Calculated properties

When a surface Al atom (bonded to 4 O, and to Cl of the adsorbate; 1.0 Å below the adsorbate-free surface's top heavy atom) beside reacted AlMe2Cl (split into C2H6Al (on Al and O) and Cl (on Al)) on bare amorphous Al$_2$O$_3$ substrate (coverage 0.90 per nm²) is calculated with HSE06 ΔSCF on r2SCAN+rVV10 geometries (remark: its lab check passed, but had no case like this; one small patch, and a learned potential made the glass; its calibration, in a metal, may not carry over; other products may be lower), the core-level Al 2p3/2 binding energy (from the vacuum level of the adsorbate-free surface, calibrated to one measured line) is 80.34 eV.